Calculated properties

LAK on r2SCAN geometries run on amorphous InGaZnO4 of low density (4.75 g/cm³), Ga atom (bonded to 5 O; 3.44 Å from the defect) at an O vacancy (charge +2; the missing O was bonded to 1 In, 1 Ga and 2 Zn; nearest metals Zn at 2.0 Å, Ga at 2.1 Å, Zn at 2.1 Å, In at 2.9 Å and Zn at 3.1 Å) (remark: such values missed their lab check; a learned potential made the glass) finished: ⁷¹Ga quadrupole coupling constant (C_Q) = 18.0 MHz
DD-RSH-CAM run on hafnon (HfSiO4), aluminum interstitial (remark: a lower state may be missing; the guest may have taken a host atom's site; this method missed its lab check) finished: trap level Et − Ev (-1/+1) = 6.81 eV, trap depth Ec − Et (-1/+1) = 2.05 eV
ωB97M-V//ωB97X-D3(BJ) run on gas-phase dissociative ionization e⁻ + ZnCl2(SMe2) → ZnCl2 + Me2S⁺ + 2 e⁻ (remark: not checked against measurements) finished: thermochemical onset at 0 K = 9.32 eV
PBEsol on r2SCAN geometries run on an extra Mo atom in amorphous HfSiO4, charge +2, Fermi level at mid-gap, mean over cells' lowest sites (remark: not checked against measurements; a learned potential made the glass) finished: formation energy with μ_Mo = E(bulk Mo) = 2.90 eV, solution energy relative to an isolated Mo atom = -4.21 eV